Computed values

DFT (r2SCAN) run on TiZn3, (0001) film, about 8 Å thick, with silver in place of the outermost zinc finished: mean density of states in a window of roughly ±0.2 eV centred on E_F = 0.719 states/eV per atom
DFT (r2SCAN) run on SrLaAs2O8 [I-4], neutral Sr interstitial, 24-atom cell, from the pure elements finished: formation enthalpy = -5.15 eV
SevenNet-0 (machine-learned potential) run on Mg4MnCd3S4Te4 [Cm] finished: ΔE_f = -0.82 eV/atom
DFT (r2SCAN) run on CuIn4MnSe8 [R3m], neutral In self-interstitial, 28-atom supercell, elemental reference states finished: formation enthalpy = -0.40 eV
DFT-PBEsol run on Zr2MoSi2 [P4/mbm], C substitutional on Si, 1 out of 12 finished: ΔE_sub = 2.07 eV
HISS run on AgBrCl [Cm], sheet, N = 2 layers finished: calculated bandgap energy = 0.00 eV
hybrid DFT (HSE06) run on Sr4CaZn [P4/mmm], (101) surface, 11.5 Å film (remark: doubtful: it includes the strain energy of another functional's geometry) finished: specific surface energy = 0.55 J/m2
DFT-PBEsol run on CrFe2Rh [I4/mmm], (100) surface, 7.2 Å film (remark: doubtful) finished: nearest-neighbor distance averaged over all atoms = 2.447 Å, film thickness measured between the outermost atomic centers = 5.516 Å, min. internuclear distance = 2.388 Å